DFT results

Calculations on ordered Rb₀.₅K₀.₅Br₀.₅I₀.₅ [P4/mmm] (+1.6% biaxial strain in the (110) plane, other dimensions held) with PBEsol yield a frequency of the lowest Γ-point optical mode (negative values denote imaginary frequencies) of 25.19 cm⁻¹, an average ε_∞ of 2.702 and a directionally averaged long-wavelength refractive index of 1.644.